Calculated properties

compound & space group & system & theory & remark & energy of substitution [eV] \\
\hline
Y6PtTe3S2 & C2/m & Br substituting for S, 1 in 8 & HSE06 hybrid DFT & doubtful: it includes the strain energy of another functional's geometry & 1.89 \\
2H-WS2 & - & silicon-for-sulfur substitution (Si_S), 1 in 16 & r2SCAN+D3(BJ) & - & 3.99 \\
TaNb2SiC4 & P3m1 & B substituting for C (next to 3 Nb and 1 Si), 1 in 16 & HSE06 hybrid DFT & - & 0.61 \\
Ba3Ti2PbO9 & P-3m1, No. 164 & nitrogen-for-oxygen substitution (N_O) (next to 2 Ti), 1 in 18 & SevenNet-l3i5 (machine-learned potential) & - & 4.86 \\
Mg2Ga & P6_3/mmc, No. 194 & calcium-for-magnesium substitution (Ca_Mg), 1 in 36 & MACE-MPA-0 (machine-learned potential) & - & -0.44 \\
wolframite-type ScNbO4 & P2/c, No. 13 & erbium-for-scandium substitution (Er_Sc), 1 in 4 & MACE-MPA-0 (machine-learned potential) & - & -0.43 \\
Ta4AuC2As & P-6m2, No. 187 & silicon-for-arsenic substitution (Si_As), 1 in 4 & DFT (PBEsol) & - & 0.26 \\
W2ReO9 & Cmmm, No. 65 & niobium-for-tungsten substitution (Nb_W), 1 in 4 & PET-OMAD-S (machine-learned potential) & - & -1.09 \\
BaSrPtO3 & C2/m, No. 12 & selenium-for-oxygen substitution (Se_O) (site 2 of 3), 1 in 18 & r2SCAN+D3(BJ)-ATM & - & 2.71 \\
ordered Ta0.5Nb0.5MoS4 & Pmm2, No. 25 & iron-for-niobium substitution (Fe_Nb), 1 in 4 & vdW-DF-cx & doubtful: it includes the strain energy of another functional's geometry & 1.42 \\
Sb2SeTe2 & P-1, No. 2 & chlorine-for-selenium substitution (Cl_Se) (6-fold site), 1 in 6 & r2SCAN+D3(BJ) & - & -0.20 \\
InGa2P2Sb & Imm2, No. 44 & germanium-for-phosphorus substitution (Ge_P) (next to 4 Ga), 1 in 10 & DFT (PBEsol) & - & 0.70 \\
Ti2Nb5Mo & I4/mmm, No. 139 & tantalum-for-niobium substitution (Ta_Nb) (14-fold site), 1 in 20 & r2SCAN+SOC & doubtful: it includes the strain energy of another functional's geometry & -0.01 \\
TiHf4NbC6 & P3m1, No. 156 & nitrogen-for-carbon substitution (N_C) (site 1 of 6), 1 in 24 & r2SCAN-L & doubtful: it includes the strain energy of another functional's geometry & -2.22 \\
Ni3In7 & Im-3m, No. 229 & magnesium-for-indium substitution (Mg_In) (4-fold site), 1 in 28 & r2SCAN meta-GGA & - & 0.00 \\
Ga2Al3N2P3 & P1 & Ge substituting for Al (site 2 of 3), 1 in 9 & DFT (PBEsol) & - & 1.78 \\
SnSi2Ge3 & P2_1, No. 4 & niobium-for-tin substitution (Nb_Sn), 1 in 4 & DFT (PBEsol) & doubtful & 2.63 \\
Li2PtO3 & C2/m, No. 12 & lead-for-lithium substitution (Pb_Li) (site 1 of 3), 1 in 12 & r2SCAN meta-GGA & - & 4.89 \\
ordered Sn0.4Ge0.6S0.2Te0.8 & Cm, No. 8 & bismuth-for-germanium substitution (Bi_Ge) (6-fold site), 1 in 9 & rev-vdW-DF2 & doubtful: it includes the strain energy of another functional's geometry & 0.34 \\
MnSe & P4/nmm, No. 129 & indium-for-manganese substitution (In_Mn), 1 in 16 & r2SCAN+rVV10 & doubtful: it includes the strain energy of another functional's geometry & 1.98 \\
Ti3SnO8 & P2, No. 3 & arsenic-for-oxygen substitution (As_O) (site 2 of 4), 1 in 16 & MACE-MPA-0 (machine-learned potential) & - & 7.03 \\
HfZrSn & P4/nmm, No. 129 & germanium-for-tin substitution (Ge_Sn), 1 in 8 & r2SCAN meta-GGA & - & -0.57 \\
Ca2RuNiGe2 & P-4m2, No. 115 & iridium-for-ruthenium substitution (Ir_Ru), 1 in 4 & r2SCAN meta-GGA & - & -0.27 \\
SiO2 & C2/m & Ag substituting for Si (site 2 of 3), 1 in 12 & DFT (PBEsol) & - & 11.99 \\
Ag2HgI4 & I-42m & Zn substituting for Hg, 1 in 8 & DFT (PBEsol) & - & -0.75 \\
ordered In0.2Ga0.8As0.4Sb0.6 & Cm, No. 8 & phosphorus-for-antimony substitution (P_Sb) (next to 4 Ga), 1 in 9 & r2SCAN meta-GGA & - & -0.30 \\
SrCa3Cu4 & P3m1 & Ta substituting for Ca (site 3 of 3), 1 in 12 & SevenNet-l3i5 (machine-learned potential) & - & 2.82 \\
ZnV2O4 & I41/amd & P substituting for Zn, 1 in 4 & r2SCAN meta-GGA & not the ground state; doubtful & 2.35 \\
Sn3SeTe2 & P-3m1, No. 164 & arsenic-for-selenium substitution (As_Se), 1 in 4 & DFT (PBEsol) & doubtful & 0.80 \\
L12 MnPt3 & Pm-3m, No. 221 & niobium-for-manganese substitution (Nb_Mn), 1 in 8 & HSE06 hybrid DFT & doubtful & -1.49 \\
ZrCu4Al & F-43m, No. 216 & silicon-for-aluminum substitution (Si_Al), 1 in 4 & DFT (PBEsol) & - & 0.86 \\
MnFe2Si & Fm-3m & Pt substituting for Fe, 1 in 16 & r2SCAN meta-GGA & doubtful: it includes the strain energy of another functional's geometry & -0.60 \\